Simulation summary

Cu interstitial in a-Zn2SiO4, total charge -1, EF halfway between the band edges, sample mean over cells with the metal at each cell's lowest-energy site by r2SCAN+rVV10 on r2SCAN geometries (remark: not checked against measurements; a learned potential made the glass) -> solution energy referenced to bulk Cu 2.51 eV, E_sol vs. isolated Cu atom -1.62 eV
a-HfO2 surface at a coverage of 6.7 OH/nm², band of the O-H stretch of hydrogen-bonded OH bonded to Hf (one mode per cell), cell covering 1.2 square nanometres by DFT-PBEsol (remark: not checked against measurements; one small patch, and a learned potential made the glass) -> absolute IR intensity A per cell (E-field perpendicular to the surface) 39 km/mol
gaseous Ge(CF3), name: (trifluoromethyl)germanium by CCSD(T)//ωB97X-D3(BJ) (remark: not checked against measurements) -> vertical ionization potential 8.34 eV, AIE (cation rearranges) 7.29 eV, electron affinity (vertical) 1.66 eV, adiabatic electron affinity (AEA) 1.80 eV, vertical photodetachment energy of the anion 1.89 eV
N(CH3)2* + O* -> CH3NCH2* + OH* on Ru (0001) by RPBE//rev-vdW-DF2 -> reaction barrier referenced to the separately adsorbed reactants 1.44 eV
fcc-Cu(111)/S/fcc-Cu(111) with an interfacial S areal density of 12 nm⁻², sequence from the lowest layer up, close-packed rows parallel, top and bottom leads aligned by DFT (r2SCAN) (remark: this method missed its lab check; an idealized interface; the parted faces rebuild) -> work of separation at the weakest cut 0.66 J/m2
gas-phase dissociation ZrH(NHMe)3 → Zr(NHMe)3 + H by ωB97M-V//ωB97X-D3(BJ) (remark: not checked against measurements) -> energy required to break the bond at T = 0 K 3.23 eV
anatase titanium(IV) oxide (I4_1/amd, tetragonal), Y_Ti, charge +1, spin 1, about D2d symmetry, nucleus: Y with 6 O at 2.14 to 2.33 Å, part of the defect, 2.33 Å from the atom with the most spin by hybrid DFT (HSE06) (remark: a lower, rearranged state exists) -> atomic spin population (Voronoi partitioning) -0.003 electrons, spin-up minus spin-down s occupation in the atom's PAW sphere -0.002 electrons, integrated p spin density inside the atomic PAW sphere -0.004 electrons, atomic d spin population ρd (PAW sphere) -0.007 electrons, atomic f spin population ρf (PAW sphere) 0.001 electrons
amorphous indium gallium zinc oxide with an atomic ratio of In:Ga:Zn = 2:1:1, In atom (bonded to 6 O; 3.12 Å from the defect) at interstitial H (charge -1; as a hydroxyl; nearest metals In at 2.8 Å, In at 2.8 Å, In at 2.9 Å, In at 3.0 Å and In at 3.1 Å) by DFT (r2SCAN) (remark: not checked against measurements; a learned potential made the glass; it may ionize in a larger cell; metals trap two of the electrons, and in HSE06 such forms are almost never as stable as charge +1; includes a lasting rearrangement of the glass; without the cell's charged background, about 0.2 eV higher per unit of positive charge; with the core hole its sign may differ) -> ΔEB(In 1s, initial state) with respect to the pristine-film In average -0.19 eV, initial-state ΔBE(In 1s) vs. the same atom without the defect 0.07 eV
Si(111) with one H bonded to every outermost Si atom, etch step (*Si)3SiCl + Cl2(g) → (*Si)2SiCl2 + *SiCl (Cl2 breaking the Si-Si back bond), simulation cell with a 1.15 nm² cross-section parallel to the surface by RPBE//r2SCAN+rVV10 (remark: not checked against measurements) -> adsorption energy of the reactant in the initial state, negative when bound 0.16 eV
(2×1) phase of Cl-covered Si(001), reaction SiH4(g) + Cl* → SiH3* + HCl(g) (exchange with a surface group; the two bonds swap partners) at a surface Ge atom next to Ge, cell cross-section 2.36 nm² parallel to the surface by rev-vdW-DF2//r2SCAN+rVV10 (remark: not checked against measurements) -> ΔE_ads before reaction (negative if bound) -0.13 eV
As–Mo pair (neutral atoms, isolated), head-on approach along the lowest potential curve found, at the stated c.m. energy by scalar-relativistic ωB97M-V (remark: not checked against measurements) -> turning-point distance for a collision energy of 1000 eV 0.621 Å, turning-point distance for a collision energy of 3000 eV 0.4466 Å
reaction Si2H6* → 2 SiH3* on Si-terminated MnP-type RhSi(011) (axes b < a < c) by optB88-vdW//rev-vdW-DF2 (remark: the same calculation in rev-vdW-DF2 missed its lab check; the barrier may be far too high, as the path may not begin at the reactant's lowest pose; only an estimate, as no saddle converged) -> activation energy from the adsorbed reactant 0.73 eV, transition-state energy relative to the gas-phase reactant -0.02 eV
Si-Si scission by HF2⁻(aq) (Si model cluster: Si(OH)2F-SiH3), microsolvated by 3 extra waters, 1 mol/L etchant, associative route by ωB97M-V/SMD//B3LYP-D4 (remark: this method missed its lab check; in ωB97M-V/SMD it lies below a neighboring minimum, so is no barrier from that side) -> Gibbs energy ΔG of transition state 3 (hydrogen transfer step) with respect to infinitely separated reactants at 25 °C 36.4 kJ/mol
amorphous indium gallium zinc oxide with an atomic ratio of In:Ga:Zn = 1:3:2, O atom (bonded to 2 Ga and 2 Zn; 3.34 Å from the defect) at an O vacancy (charge +2; the missing O was bonded to 1 In, 1 Ga and 2 Zn; nearest metals In at 2.4 Å, Zn at 2.5 Å, Zn at 2.8 Å, Ga at 3.0 Å and Ga at 3.3 Å) by HSE06 on r2SCAN geometries (remark: such values missed their lab check; a learned potential made the glass) -> NQCC C_Q for ¹⁷O -3.55 MHz
a-InGaZnO4 cooled at a rate of 3 × 10¹² K/s, O atom (bonded to 2 In and 2 Zn; 3.65 Å from the defect) at interstitial H (charge +1; as a hydroxyl; nearest metals Zn at 2.5 Å, In at 2.6 Å, Ga at 2.9 Å, Zn at 2.9 Å and Zn at 3.1 Å) by LAK on r2SCAN geometries (remark: such values missed their lab check; a learned potential made the glass; includes a lasting rearrangement of the glass; the sign means little, as η is near 1) -> NQCC C_Q for ¹⁷O 2.35 MHz
Mo(110), with half a layer of O in threefold hollows (2×1), C atom (in C3H9Si; bonded to 3 H and Si; one of 3 alike) of the adsorbed product of the step SiMe3(NMe2) → SiMe3* + NMe2*, coverage 0.89 per nm² by r2SCAN ΔSCF on r2SCAN+rVV10 geometries (remark: its lab check passed, but had no case like this; the product may have lower forms; the hole is probably overscreened in this small cell) -> C 1s XPS peak position on a Fermi-referenced binding-energy scale calibrated with one measured line 284.36 eV
In-Ga-O in the amorphous phase (In:Ga at. ratio 1:2), O vacancy (charge +1; the missing O was bonded to 1 In and 2 Ga; nearest metals In at 2.1 Å, Ga at 2.3 Å, Ga at 2.4 Å, In at 3.1 Å and Ga at 3.5 Å) by DFT (r2SCAN) (remark: not checked against measurements; a learned potential made the glass; this form is never the stable one in HSE06) -> standard deviation of the full EPR spectrum due to In, Ga and H hyperfine splittings 638.6 mT, residual In, Ga and H hyperfine-induced ESR width without the dominant nucleus (SD of the full spectrum about its centre) 21.4 mT, effective fraction of the ~180-atom cell over which the spin is delocalised (participation ratio) 0.025
monoclinic ZrO2 (P21/c), 12.5% Si on cation sites, with adjacent dopant planes stacked along the polar phase's c axis, variable-cell relaxation to zero stress, Zr28Si4O64 supercell by r2SCAN+rVV10 (remark: the monoclinic phase is strongly distorted) -> mean Born dynamical charge of Si 4.29 e, mean Born dynamical charge of Zr 5.22 e, mean Born dynamical charge of O -2.55 e
gaseous chlorodimethylindium (InMe2Cl), C atom (bonded to 3 H and In; one of 2 alike), isolated gas-phase molecule by r2SCAN on r2SCAN+rVV10 geometries -> net Bader charge of the carbon atom in the ground state -0.35 e, Bader charge on C in the core-hole state, including the charge of the hole -1.19 e
gadolinium- and scandium-doped Pca2_1 ZrO2 with the two dopants on 6.25% and 6.25% of the cation sites respectively and 3.12% of the O sites vacant for charge compensation, zero stress, single Zr28Gd2Sc2O62 SQS, single domain, axis 1 ∥ long axis, axis 3 ∥ P (fluorite reference) by DFT-PBEsol (remark: not checked against measurements; a more distorted form of the stress-free polar phase is lower) -> piezoelectric coefficient e33 -1.11 C/m², piezoelectric coefficient e31 -0.45 C/m², piezoelectric coefficient e32 -1.50 C/m², piezoelectric coefficient e15 -0.01 C/m², piezoelectric coefficient e24 0.78 C/m²
Ga-Zn-O in the amorphous phase (Ga:Zn at. ratio 5:1), O atom (bonded to 3 Ga at 1.82 to 1.97 Å) (the lower in coupling of 2 such), quenched, defect-free, sample ID 1 by DFT (r2SCAN) (remark: such values missed their lab check; a learned potential made the glass) -> NQCC C_Q for ¹⁷O 6.16 MHz, quadrupole asymmetry parameter η 0.32
thermal atomic layer deposition of CoSi from Co(CH2CHCH2)(CO)3, followed by SiH4 and then H2, on the mixed Co/Si-terminated CoSi(100) surface, doses: 10 Pa for 2 s then 100 Pa for 10 s then 100 Pa for 10 s, with 5 s purges by a mean-field microkinetic model on rev-vdW-DF2 (worse than guessing on published processes) (remark: this model missed its lab check; growth from the precursor alone may be false; the model has no sink for the precursor's carbon, so any that stays limits growth; self-limited growth, off the film's composition) -> net Co atom uptake per ALD cycle at 200 °C 8.8 atoms/nm², net Si atom uptake per ALD cycle at 200 °C 18 atoms/nm², net Co atom uptake per ALD cycle at 300 °C 11 atoms/nm², net Si atom uptake per ALD cycle at 300 °C 22 atoms/nm²
wurtzite AlN co-doped with Zn (12.5% of cation sites) and W (4.17% of cation sites), fully relaxed, single Al40Zn6W2N48 SQS by r2SCAN+rVV10 -> vL along c at constant D 9.28 km/s
amorphous SiO2 with 4.1×10¹⁴ OH/cm², tricarbonyl(trimethylenemethane)ruthenium adsorbed on a full inhibitor layer of 2,2,6,6-tetramethyl-3,5-heptanedione (enol) (bound by Hthd + OH* → C11H19O2* + H2O; 1.4 per nm²), 1.45 nm² supercell, gas pressure 10 Pa by transition-state theory on HSE06-D3(BJ)//r2SCAN+rVV10 (remark: not checked against measurements; one patch of a glass that a learned potential made; the reference layer relaxed to a lower form; the slab has a lower form; with estimated vibrations) -> log10 θ_mol,eq (fractional, non-reactive) at 250 °C -9.0
amorphous Al2O3 with 7.2 OH per nm², reaction OH* + PhPO3H2 → C6H6O3P* + H2O (PhPO3H2 = phenylphosphonic acid), 1.11 nm² cell by HSE06-D3(BJ)//r2SCAN+rVV10 (remark: not checked against measurements; one patch of a glass that a learned potential made; the slab has a lower form) -> ΔE_rxn (separated reactants → adsorbed products) -2.38 eV, overall reaction energy, separated reactants to separated products -1.39 eV, desorption energy E_des of the gas-phase product 1.00 eV
amorphous In-Ga oxide (In:Ga = 2:1), In atom (neighbours O at 2.11, 2.19, 2.21, 2.23, 2.25, 2.28 and 2.51 Å; nearest metal Ga at 3.02 Å; 3.18 Å from the defect) at interstitial H (charge 0; as H on metal; nearest metals In at 2.1 Å, Ga at 2.7 Å, In at 2.8 Å, In at 3.2 Å and Ga at 3.2 Å) by DFT (r2SCAN) (remark: a learned potential made the glass; the structure isn't a minimum in HSE06; this form is never the stable one in HSE06) -> s-like net spin within the atom's PAW radius -0.001 electrons, p component of the local spin magnetization in the PAW sphere -0.001 electrons, nd↑ − nd↓ in the atom's PAW sphere 0.000 electrons
bare TiN(100) versus amorphous Si3N4 with 4.3 NH2 and 4.3 NH per nm², initial uptake of (2,4-dimethylpentadienyl)(ethylcyclopentadienyl)ruthenium after the inhibitor aniline (100 Pa; a layer with a one-molecule gap in each cell wherever it stays), precursor at 10 Pa by transition-state theory on r2SCAN+rVV10 (no better than guessing on published processes) (remark: this method missed its lab check on sticking probabilities; first steps on ideal surfaces, not a film's selectivity; one patch of a glass that a learned potential made; the limits are for a further step that takes 1 s or no time; the slab has a lower form; this approach missed its lab check on selectivity; uptake on Si3N4 may be too low; uptake on TiN(100) is rough) -> lower bound on log₁₀(r_TiN(100)/r_Si3N4) at 150 °C -39.2, upper bound on log10(r_TiN(100)/r_Si3N4) at 150 °C -31.5
an isolated pair of neutral Mg and La atoms, lowest electronic state found, spin-unrestricted by scalar-relativistic r2SCAN -> number of spin-up minus spin-down electrons with the atoms 2 Å apart 1, number of spin-up minus spin-down electrons with the atoms 2.2 Å apart 3, number of spin-up minus spin-down electrons with the atoms 2.4 Å apart 3, number of spin-up minus spin-down electrons with the atoms 2.6 Å apart 3, number of spin-up minus spin-down electrons with the atoms 2.8 Å apart 3
dissociation of adsorbed CH3CH2CHC into adsorbed CH3CHCHC and H on the N/Ti-terminated TiN(100) surface by r2SCAN+rVV10//rev-vdW-DF2 (remark: the same calculation in rev-vdW-DF2 missed its lab check) -> activation energy from the adsorbed reactant 1.18 eV
bare m-ZrO2(-111) surface, ordered monolayer of the amine C18H39N (R-NH2 → RNH2*, R = octadecyl), grafting density 4.51 molecules/nm², 2 per simulation cell by r2SCAN+rVV10 on rev-vdW-DF2 geometries (remark: this kind of calculation missed its lab check; such changes were mostly too negative) -> work function change upon coating (vacuum level shift, no band bending) -2.45 eV
amorphous indium gallium zinc oxide with an atomic ratio of In:Ga:Zn = 1:3:6, Ga atom (neighbours O at 1.83, 1.83 and 1.90 Å; nearest metal Zn at 2.79 Å; 1.55 Å from the defect) with the most spin in its sphere at an O vacancy (charge +1; the missing O was bonded to 1 Ga and 3 Zn; nearest metals Ga at 1.6 Å, Zn at 2.0 Å, Zn at 2.0 Å, Zn at 2.6 Å and Zn at 3.5 Å) by DFT (r2SCAN) (remark: not checked against measurements; a learned potential made the glass; this method's Ga and In couplings were 30 to 70% too small in two measured radicals; the isotropic part lacks core polarization; this form is never the stable one in HSE06) -> isotropic component of the ⁶⁹Ga hyperfine coupling tensor 1636 MHz, smallest-magnitude principal value of the ⁶⁹Ga hyperfine tensor 1563 MHz, ⁶⁹Ga hyperfine tensor eigenvalue of second-largest magnitude 1563 MHz, largest-magnitude principal value of the ⁶⁹Ga hyperfine tensor 1781 MHz
wurtzite AlN (P63mc), interstitial S, in the lowest form on its migration path by hybrid DFT (HSE06) (remark: depends on the cell's size; a rival form or path lies close; not checked against measurements) -> lowest principal value of the force dipole tensor at defect charge q = -2, Fermi level at the top of the valence band (positive when it dilates the crystal) 11.0 eV, intermediate principal value of the force dipole tensor (elastic dipole, positive for dilation of the crystal) in the -2 charge state, EF at the valence band top 38.0 eV, most positive principal value of the elastic dipole tensor for charge state -2, Fermi level pinned at the VBM (positive for an expansive defect) 38.9 eV